Calculated properties

- Li₂RuSbO₆ (Pnn2): r2SCAN highest magnetic moment on any atom 1.53 μB, μ_0M_s 0.00 T, magnetic energy difference ΔE = E_other − E_FM (lowest-energy other order) -34 meV per magnetic atom